Calculated properties

TaCl₅(ads) → TaCl₄(ads) + Cl(ads) on Al₃Ta(110) (Al termination, I precoverage 4.3 nm⁻²), A = 1.4 nm² by harmonic transition-state theory on r²SCAN+rVV10//rev-vdW-DF2 (remark: the same calculation in rev-vdW-DF2 missed its lab check on clean surfaces' barriers) => log10 of the forward rate constant in s⁻¹ (200 °C) 6.6, log10 of the forward rate constant in s⁻¹ (300 °C) 7.7, log10 of the forward rate constant in s⁻¹ (400 °C) 8.4
Rh(cyclo[CCHCHCHCH]) adsorbed on Al/Rh-terminated RhAl(110) precovered with 3.0 Cl per nm², 1.01 nm² cell by r²SCAN+rVV10//rev-vdW-DF2 (remark: the same calculation in rev-vdW-DF2 missed its lab check on clean surfaces) => formation energy (against Rh(s), CH4(g) and H2(g)) 6.68 eV
TiO₂-terminated tetragonal SrTiO₃ (001), originally clean, after adsorbing 2.5 HBr per square nanometre, cell area 1.21 nm² by HSE06//r²SCAN+rVV10 (remark: a rebuilt layer, which a real surface needn't reach) => shift of the vacuum level from the unmodified surface (against the potential deep in the slab) 1.15 eV
4H-SiC, Mg-on-Si substitution next to a Si antisite on the C site (Mg_{Si}–Si_{C}), 4H polytype, charge -1, C3v symmetry, local vibrational mode: the 2nd highest of 4, mostly of atoms other than the defect's Mg, 2-fold degenerate, in a phonon gap by r²SCAN => share of the mode's kinetic energy (on a Si 2.62 Å from the defect's Mg, the lower in share of 2 such) 0.04, share of the mode's kinetic energy (on the defect's Mg) 0.03
wurtzite GaN, Ca-on-Ga substitution next to a Si-on-Ga substitution (Ca_{Ga}–Si_{Ga}), charge +1, spin 1/2, about C1 symmetry, nucleus: Ga with 4 N at 1.92 to 1.96 Å, 1.96 Å from the atom with the most spin by HSE => quadrupole coupling eQVzz/h of ⁶⁹Ga 21.5 MHz, field-gradient asymmetry η 0.36, net spin on the atom (in its Voronoi cell) -0.008 electrons, net s spin on the atom (in its PAW sphere) -0.006 electrons, net p spin on the atom (in its PAW sphere) -0.011 electrons, net d spin on the atom (in its PAW sphere) 0.008 electrons
alpha-As₂Te₃ [C2/m], K-on-As substitution (K_{As}), at the 4i position with 3 Te nearest neighbours at 2.67 Å on average by HSE (remark: a lower state may be missing; a further charge may be stable; this method missed its lab check) => highest stable charge 0.00 e, lowest stable charge -2 e
α-cristobalite SiO2(101) with 4.9 single silanols per nm², band of the Hf-O stretch of OH bonded to Hf (one mode per cell) at the reacting site after the step O-Hf(C5H5)(NMe2)(OH)* + H2O → O-Hf(C5H5)(OH)2* + HNMe2 (earlier: HfCp(NMe2)3 binds at O-H and loses NMe2 as HNMe2, then H2O replaces the grafted group's NMe2 with OH, releasing HNMe2), 1.6 nm² cell by r²SCAN+rVV10 (remark: such values missed their lab check in r2SCAN+rVV10; the product may have lower forms; less sure, as it couples to atoms that were held) => harmonic wavenumber 595 cm-1, harmonic wavenumber with D in place of H 603 cm-1
Ruddlesden-Popper phase Ca₅Hf₄O₁₃, fully relaxed, space group Cmc2_1, axes of the ideal Ruddlesden-Popper cell with a ≤ b by r²SCAN+rVV10 (remark: this method missed its lab check) => soft-mode frequency along a 186 cm-1, soft-mode frequency along b 186 cm-1, soft-mode frequency along c 140 cm-1, soft-mode share of the ionic permittivity along a 0.14, soft-mode share of the ionic permittivity along b 0.14, soft-mode share of the ionic permittivity along c 0.15
Ge [Fd3̄m], ordered alloy with Sn on 1 of 16 Ge sites, charge-neutral Ge₁₅Sn cell with F4̄3m symmetry, sheared on the (111) plane in the [112̄] direction, remaining stresses relaxed to zero by RPBE (remark: not checked against measurements; earlier instabilities weren't tested) => ideal shear strength (first peak of the true stress) 4.45 GPa, engineering shear strain at the peak stress 22.8 %, change in the ideal shear strength from the pure host's -10.0 %
short-circuited capacitor of tetragonal P4mm PbTiO₃ (001) between a SrO-terminated SrRuO₃(001) bottom electrode and an Au(001) top electrode, 17 cation planes, TiO₂-terminated, cubic perovskite SrRuO₃ and fcc Au electrodes strained to the film, abrupt single-domain model, P down, away from the top interface by r²SCAN+rVV10 (remark: the same calculation in HSE06 missed its lab check; the top electrode is strained by up to 5.7%; sensitive to the k-mesh; carriers spilled into the film in r2SCAN+rVV10, so barriers and fields reflect a pinned band edge, not the interface) => electron barrier (interface that the polarization points away from) 0.93 eV, electron barrier (interface that the polarization points toward) -0.34 eV, hole barrier (interface that the polarization points away from) 1.03 eV, hole barrier (interface that the polarization points toward) 2.30 eV
the gas-phase protolysis TaCl3I2 + HI → TaCl2I3 + HCl by transition-state theory with Eckart tunneling on ωB97M-V//ωB97X-D3(BJ) (remark: this method missed its lab check on rates) => log10 of the rate constant in cm³ molecule⁻¹ s⁻¹ (100 °C, high-pressure limit) -19.3, log10 of the rate constant in cm³ molecule⁻¹ s⁻¹ (200 °C, high-pressure limit) -18.2, log10 of the rate constant in cm³ molecule⁻¹ s⁻¹ (300 °C, high-pressure limit) -17.4, log10 of the rate constant in cm³ molecule⁻¹ s⁻¹ (400 °C, high-pressure limit) -16.8
AlClI₂ on η2-CuAl(001) with mixed Al/Cu termination (cell axes ordered b < c < a) by detailed balance with unit sticking on rev-vdW-DF2 (remark: this method missed its lab check on binding energies) => log10 of the desorption rate constant in s⁻¹ (200 °C) -7.9, log10 of the desorption rate constant in s⁻¹ (300 °C) -3.6, log10 of the desorption rate constant in s⁻¹ (400 °C) -0.6
OH-terminated amorphous InGaZnO₄ (6.9 OH nm⁻²), band of the O-H stretch of weakly hydrogen-bonded OH bonded to Ga and In (one mode per cell) at the reacting site after the step O-H* + O-SiMe2(NMe2)* → (O)2SiMe2* + HNMe2 (earlier: SiMe2(NMe2)2 binds at O-H and loses NMe2 as HNMe2), simulation cell of 1.2 nm² by r²SCAN+rVV10 (remark: not checked against measurements; one small patch, and a learned potential made the glass; the product may have lower forms) => infrared intensity (per cell, field normal to the surface) 24 km/mol
rhodium (111) surface, bare before adsorption, with 5.4 × 10¹⁴ Cl atoms/cm² adsorbed, reaction Cl(g) → Cl(surface), cell area 0.75 nm² by RPBE//r²SCAN+rVV10 (remark: r2SCAN+rVV10 missed its lab check; r2SCAN+rVV10's magnetism here may be an artefact) => mean reaction energy (from zero up to this coverage) -2.85 eV
bare monoclinic ZrO2(001), ordered monolayer of the carboxylic acid C9H18O2 (R-COOH → RCOO* + H*, R = octyl, H* on a surface anion), 2.48 molecules per nm², 2 per cell by rev-vdW-DF2 (remark: not checked against measurements; the surface may rebuild to a lower form; includes a rearrangement of the surface) => reaction energy per molecule (from the uncoated surface and the gas, negative if favourable) -2.93 eV, reaction energy per area (from the uncoated surface and the gas, negative if favourable) -7.3 eV/nm²
zinc-blende InP [F-43m], Se on P's site next to a vacancy of In, charge -1, spin 1/2, about Cs symmetry, nucleus: Se with 3 In at 2.64 to 2.66 Å, part of the defect, 4.17 Å from the atom with the most spin by HSE (remark: the isotropic part lacks core polarization; in a test radical the isotropic part was over 25% off the all-electron value) => isotropic ⁷⁷Se hyperfine coupling a 1.88 MHz, axial ⁷⁷Se hyperfine coupling b (A∥ = a + 2b) 1.57 MHz
Al₃Sc [Pm3̄m], randomly placed Nb atoms on Sc sites, 48% of Sc sites, equivalent to 12.0 per 100 total lattice sites by r²SCAN on PBEsol geometries => rough share of the projected density of states at the Fermi level (on Sc) 26 %, rough share of the projected density of states at the Fermi level (on Al) 20 %, rough share of the projected density of states at the Fermi level (on Nb) 53 %
first transition state in the aqueous cleavage of the Si-O bond of Si(OH)3-OSi(CH3)3 (a cluster model of a silylated oxide or low-k film) by water (helped by H3PO4), 3 further explicit waters, etchant at 1 mol/L, associative path; at this point: Si-O forms and H transfer by B3LYP-D4/C-PCM => Si-O distance (bond to the leaving group) 1.642 Å, magnitude of the imaginary frequency 152 cm-1, Si-O distance (forming bond) 2.287 Å, angle between the forming bond and the bond to the leaving group 84 degrees
initially bare CoSi2(111), ending in a Si-Co-Si trilayer, after adsorbing 16.4 Br per nm², 1.10 nm² cell by r²SCAN+rVV10 (remark: a rebuilt layer, which a real surface needn't reach; r2SCAN+rVV10's magnetism here may be an artefact) => work function 5.08 eV, change in work function from the unmodified surface -0.25 eV
restructured amorphous Si₃N₄ surface bearing NH₂ and NH following uptake of 3.4 HF per nm², cell area 1.16 nm² by rev-vdW-DF2//r²SCAN+rVV10 (remark: a rebuilt layer, which a real surface needn't reach; one patch of a glass that a learned potential made; the starting surface has a lower form) => shift of the vacuum level from the unmodified surface (against the potential deep in the slab) -0.16 eV
α-Al2O3 [R-3c], F on O's site next to F on O's site, charge +1, spin 1/2, about C2 symmetry, nucleus: F with 2 Al at 1.80 to 1.86 Å, part of the defect, 2.38 Å from the atom with the most spin, mean of 2 alike by r²SCAN on HSE06 geometries (remark: this charge is never the stable one; in a test radical the isotropic part was over 25% off the all-electron value) => isotropic ¹⁹F hyperfine coupling a 1429 MHz, axial ¹⁹F hyperfine coupling b (A∥ = a + 2b) 106 MHz
amorphous indium-gallium oxide (3:1 In:Ga), O atom (neighbours Ga at 1.86 Å (which has 4 O), In at 2.09 Å (5 O), In at 2.22 Å (5 O); 2.57 Å from the defect) at an O vacancy (charge 0; the missing O was bonded to 3 In and 1 Ga; nearest metals Ga at 1.6 Å, In at 2.0 Å, In at 2.3 Å, In at 2.7 Å and Ga at 3.4 Å), broadening = 1 eV, energy calibrated to expt. ZnO peak by r²SCAN with a full core hole (remark: not checked against measurements; a learned potential made the glass; it may ionize in a larger cell) => peak cross-section of the O K-edge absorption (1st of 3 peaks) 0.92 Mb, peak cross-section of the O K-edge absorption (2nd of 3 peaks) 0.90 Mb, peak cross-section of the O K-edge absorption (3rd of 3 peaks) 0.51 Mb
single indium adatom at an A-type step, with its square microfacet, on Zn(0001) by transition-state theory on PBEsol with r²SCAN+rVV10's prefactor (remark: the same calculation in r2SCAN+rVV10 missed its lab check on barriers; the prefactor is assumed, and may be tenfold off) => rate per path of descending the step by exchange (25 °C) 4.6e+09 s⁻¹, rate per path of descending the step by exchange (100 °C) 1.4e+10 s⁻¹, rate per path of descending the step by exchange (250 °C) 5.1e+10 s⁻¹
orthorhombic PbZrO₃, Au-on-Pb substitution (Au_{Pb}), Wyckoff position 4h, coordinated by 8 O at 2.73 Å on average by G0W0 from r²SCAN + r²SCAN relaxation energies (remark: spin-orbit coupling matters here, and is left out; less sure for a partly filled d or f shell; the host's gap is unsure; not converged with the cell's size; not checked against measurements) => transition level above valence band (+1/-1) 1.23 eV, transition level above valence band (-1/-3) 2.79 eV